DFT results

BaCu4As2 (R-3m), -1.6% biaxial strain in the (0001) plane by r²SCAN => average DOS within approximately ±0.2 eV of the Fermi level 0.269 states/eV per atom, strain energy per atom 6.083 meV atom⁻¹, ⟨σ$_∥$⟩ (tension positive) -3.137 GPa
L12 Pt3In (Pm-3m) by WC => average DOS within approximately ±0.2 eV of the Fermi level 0.766 states/eV per atom, average Fermi velocity 3.919 10⁵ m/s
CsTlTaCl$_6$ (P3m1), (0001) plane strained biaxially by +3% by GGA-PBEsol => average DOS within approximately ±0.2 eV of the Fermi level 1.065 states/eV per atom, strain energy per atom 5.315 meV atom⁻¹, ⟨σ$_∥$⟩ (tension positive) 0.932 GPa
Sr$_2$MgHg$_3$ (Cm), at the lattice parameters of Sr$_2$MgIn$_3$ by HSE => average DOS within approximately ±0.2 eV of the Fermi level 0.623 states/eV per atom
Hf2CSe (P63/mmc), +2.4% biaxial strain in the (0001) plane by HSE => average DOS within approximately ±0.2 eV of the Fermi level 0.132 states/eV per atom
Ta3Nb2C5 (Immm) by optB88-vdW => average DOS within approximately ±0.2 eV of the Fermi level 0.338 states/eV per atom
PuRu (Pm$\bar{3}$m), [110] axis strained by +2.4%, remaining dimensions unchanged by r²SCAN (remark: doubtful) => average DOS within approximately ±0.2 eV of the Fermi level 1.626 states/eV per atom, average Fermi velocity 2.144 10⁵ m/s, spin polarization around the Fermi energy 66.95 %, largest atomic spin magnetic moment 4.662 μ_B, strain energy per atom 5.361 meV atom⁻¹, σ$_{uniaxial}$ (tensile > 0) 3.515 GPa
Mn$_2$NiSn$_3$ (Cmmm) by r²SCAN => average DOS within approximately ±0.2 eV of the Fermi level 0.655 states/eV per atom, spin polarization around the Fermi energy -22.91 %, isotropic shear modulus μ (Hill approximation) 34.31 GPa, polycrystalline Young's modulus (Hill) 86.63 GPa, largest atomic spin magnetic moment 3.677 μ_B, ν (Hill average) 0.262
FeSi-type chromium monogermanide, under uniaxial strain of +1.5% in the [111] direction by r²SCAN => average DOS within approximately ±0.2 eV of the Fermi level 0.515 states/eV per atom, spin polarization around the Fermi energy -48.77 %, largest atomic spin magnetic moment 2.152 μ_B
B2 MnPd (Pm-3m), -2.4% biaxial strain in the (001) plane by HSE (remark: not the ground state) => average DOS within approximately ±0.2 eV of the Fermi level 0.276 states/eV per atom, spin polarization around the Fermi energy -4.00 %, largest atomic spin magnetic moment 4.469 μ_B, ⟨σ$_∥$⟩ (tension positive) 0.421 GPa; vs experiment: unstrained MnPd (CuAuI type, P4/mmm): ordered moment 4.4 μB (for Mn, 298 K, neutron diffraction)
ZnSiS (P3m1) by TM => average DOS within approximately ±0.2 eV of the Fermi level 0.306 states/eV per atom, average Fermi velocity 8.557 10⁵ m/s
Ca2TaO4 (I4/mmm) by r²SCAN => average DOS within approximately ±0.2 eV of the Fermi level 0.340 states/eV per atom
PtPd3Ni4 (I4/mmm), +3% biaxial strain in the (001) plane, other dimensions held by GGA-PBEsol => average DOS within approximately ±0.2 eV of the Fermi level 1.643 states/eV per atom, spin polarization around the Fermi energy -72.27 %, largest atomic spin magnetic moment 0.786 μ_B, strain energy per atom 30.46 meV atom⁻¹, ⟨σ$_∥$⟩ (tension positive) 11.92 GPa
Sr$_2$PdAl (R3m) by MS2 => average DOS within approximately ±0.2 eV of the Fermi level 0.822 states/eV per atom, average Fermi velocity 4.120 10⁵ m/s
K$_2$Cu (P6/mmm) by LDA => average DOS within approximately ±0.2 eV of the Fermi level 0.391 states/eV per atom, average Fermi velocity 6.541 10⁵ m/s, elastic stiffness constant C$_{11}$ 14.21 GPa, elastic stiffness constant C$_{12}$ 19.48 GPa, elastic stiffness constant C$_{13}$ 2.35 GPa, elastic stiffness constant C$_{33}$ 25.22 GPa
Cu2Au3Ge (Cmmm) by GGA-PBEsol => average DOS within approximately ±0.2 eV of the Fermi level 0.280 states/eV per atom